When Cd substituting for Pd (next to 4 Cr and 8 Pd) in VCrPd6 (P4/mmm) (1 in 24) is calculated with HSE, the density of states within about 0.4 eV of the Fermi energy is 0.456 states/eV per atom, the spin polarization P close to the Fermi level is 35.10 %, the net spin magnetization integrated over the cell is 20.04 Bohr magnetons and the maximum site-projected spin moment is 3.608 Bohr magnetons. When the (001) surface of PaCl₄ (protactinium tetrachloride) (I4₁/amd, no. 141) (9.4 Å film) is calculated with HISS, the maximum site-projected spin moment is 0.915 Bohr magnetons.